First-principles data

compound  symmetry  case  method  remark  bulk modulus [GPa]
hexagonal HfRuGe  #187  lattice fixed to that of NbRuGe  PET-OMAD-S (machine-learned potential)  -  234
rhombohedral Ca<sub>3</sub>Sn<sub>2</sub>GeF<sub>18</sub>  #155  -  PET-MAD-S 1.6 (machine-learned potential)  -  38
Ni3Fe2Co2  Imm2  -  MEAM (force field)  -  193
Na2CdMnCl6  R3  -  PET-OMat-S (machine-learned potential)  -  32
trigonal MgPb<sub>3</sub>Sn<sub>2</sub>S<sub>6</sub>  #156  -  PET-OMat-S (machine-learned potential)  -  54
Nb-W-Mn compound NbWMn₂  Pm3̄m  -  GGA-PBEsol  -  275
cubic Na<sub>3</sub>Zn  #225  -  r²SCAN  -  13
TaSTe  F-43m  -  PET-OMat-S (machine-learned potential)  doubtful: the cell is unstable against strain in DFT  57
Ba5Bi2OTe  P4/mmm  -  GGA-PBEsol  -  34
orthorhombic RhPS  #31  -  r²SCAN  -  168
cubic uranium trisilicide  #221  -  MACE-MPA-0 (machine-learned potential)  -  136
trigonal Li<sub>7</sub>Pt<sub>2</sub>  #162  -  LDA  -  48
tetragonal Al<sub>5</sub>PSb<sub>4</sub>  #82  at p = 3 GPa  r²SCAN  -  74
trigonal CoCu<sub>3</sub>Sn<sub>4</sub>  #164  -  HSE06  -  93
tetragonal BaRh<sub>2</sub>Sb<sub>2</sub>  #139  -  PET-MAD-S 1.6 (machine-learned potential)  -  54
SnZnS2  P-3m1  -  GGA-PBEsol  -  72
orthorhombic Pd<sub>2</sub>PtFe<sub>5</sub>  #65  -  PET-OMat-S (machine-learned potential)  -  145
tetragonal RuNiCu<sub>3</sub>Al<sub>5</sub>  #99  -  GGA-PBEsol  -  154
cubic Sr<sub>2</sub>NiTaO<sub>6</sub>  #225  -  CHGNet 0.3.0 (machine-learned potential)  -  133
AsI₆InK₂  R3  -  PET-OMAD-S (machine-learned potential)  -  13
monoclinic Cd<sub>3</sub>Al<sub>2</sub>P<sub>4</sub>  #15  -  PET-OMat-S (machine-learned potential)  -  46
monoclinic Ca<sub>2</sub>Ag<sub>2</sub>ZrSe<sub>4</sub>S  #8  -  SevenNet-0 (machine-learned potential)  -  49
WCu8  I4/mmm  on the lattice of WNi8  r²SCAN  -  280
VCu7  Fm-3m  -  HSE06  -  119